Simulation summary

| Formula | Space group | Method | Result |
|---|---|---|---|
| plutonium beryllide | Fm-3c | DFT-r2SCAN | Pu-projected spin moment magnitude from a calculation with spin-orbit coupling 4.50 μB |
| ReHgTl2Cl8 | P-1 | r2SCAN+rVV10 | Re-projected spin moment magnitude from a calculation with spin-orbit coupling 1.74 μB |
| PuK2F6 | Immm | DFT-r2SCAN | Pu-projected spin moment magnitude from a calculation with spin-orbit coupling 3.40 μB; net spin magnetic moment including spin–orbit interaction 3.85 μB per formula unit |
| WCuBa2O6 | C2/m | DFT-r2SCAN | Cu-projected spin moment magnitude from a calculation with spin-orbit coupling 0.65 μB |